Calculated properties

Task: estimate the DFT (PBE) result for Mg2AlIn3S8 (space group R-3m).
Answer: mean electronic relative permittivity 6.131

Q: What does DFT (PBEsol) give for cubic ordered BaTe₀.₂₅S₀.₇₅ (space group Pm3̄m)?
A: The mean electronic relative permittivity is 5.368, the long-wavelength refractive index (mean over directions) is 2.317 and the birefringence (extraordinary less ordinary index) is 0.000.